Task: estimate the r²SCAN result for aluminum substituting for gallium (next to 9 Mn) in hexagonal Mn6Ga5 (P6_3/mmc, no. 194) (site fraction 1/20).
Answer: density of states within about 0.4 eV of the Fermi level 0.651 states/eV per atom, spin polarisation near the Fermi level -25.46 %, net spin moment of the cell 65.69 μB and largest spin moment on one atom 3.127 μB

Task: estimate the HSE06 result for the triclinic ZnVO3 (001) surface (P-1, no. 2) (10.0 Å thick).
Answer: magnetic moment 0.2 μB/atom

Task: estimate the PBEsol result for a neutral nitrogen interstitial defect in orthorhombic RhIn5 (Pmma, no. 51) (24-atom simulation cell, Rh-rich chemical potentials).
Answer: formation energy 1.2 eV

Task: estimate the PBEsol result for a (11-20) slab of CaZrP2 (~9 Å thick, indexed on the ordered crystal's axes, outermost Ca replaced by Cd).
Answer: work function 4.7 eV

Q: What does PBEsol give for EuGa (C2/m)?
A: The density of states within about 0.2 eV of the Fermi level is 1.280 states/eV per atom, the spin polarisation near the Fermi level is 59.60 %, the shear modulus (Hill average) is 20.87 GPa, the Young's modulus (Hill average) is 53.88 GPa, the largest spin moment on one atom is 6.819 μB and the Poisson's ratio (Hill average) is 0.290.

Task: estimate the PBEsol result for a (11-20) slab of TiCoAl2 (~8 Å thick, indexed on the ordered crystal's axes, outermost Al replaced by Cu).
Answer: density of states within about 0.2 eV of the Fermi level 1.103 states/eV per atom, spin polarisation near the Fermi level -21.84 % and largest spin moment on one atom 1.466 μB

Q: What does HSE06 give for monoclinic Ba2Pd2Se3S (Pm, no. 6) (remark: doubtful: it includes the strain energy of another functional's geometry)?
A: The energy of mixing from BaPdS2 and BaPdSe2 in the Cmcm structure is 5.369 meV/atom.

Q: What does LDA give for the tetragonal Cs2TiClBr5 (100) surface (I4mm, no. 107) (3.7 Å thick)?
A: The ionization potential is 6.5 eV.

Task: estimate the PET-OMAD-S (machine-learned potential) result for the tetragonal WRu2Ga (110) surface (P4/mmm, no. 123) (8.4 Å thick).
Answer: surface energy 2.3 J/m2

Q: What does HSE06 give for the tetragonal Mg4Sc5Al (110) surface (P4/mmm, no. 123) (5.0 Å thick) (remark: doubtful: it includes the strain energy of another functional's geometry)?
A: The surface energy is 1.1 J/m2.

Q: What does BEEF-vdW give for the orthorhombic CsYbI3 (001) surface (Pnma, no. 62) (8.3 Å thick) (remark: 4f levels left out)?
A: The electron affinity is 2.4 eV.

Q: What does r2SCAN+rVV10 give for nickel substituting for silver in chalcopyrite silver aluminum telluride (site fraction 1/8) (remark: doubtful: it includes the strain energy of another functional's geometry)?
A: The substitution energy is 0.7 eV.

Q: What does WC give for the hexagonal SrCuAs (11-20) surface (P6_3/mmc, no. 194) (8.4 Å thick)?
A: The electron affinity is 2.4 eV.

Q: What does HSE06 give for tetragonal chromium(II) bromide (P4_2/mnm, no. 136) (remark: doubtful: it includes the strain energy of another functional's geometry)?
A: The formation energy is -1.2 eV/atom.
In the lab, CrBr2 (monoclinic, C2/m) shows a formation enthalpy of -302.1 kJ/mol (298 K).

Task: estimate the SG4 result for Ti3CoRu2Si3 (Amm2) (remark: doubtful: the average over energy may be far from the value at the Fermi level itself, and can even change the other way).
Answer: density of states within about 0.4 eV of the Fermi level 0.670 states/eV per atom

Task: estimate the HSE06 result for the monoclinic Cs4RuO4 (010) surface (C2/m, no. 12) (13.2 Å thick).
Answer: largest spin moment on one atom 1.135 μB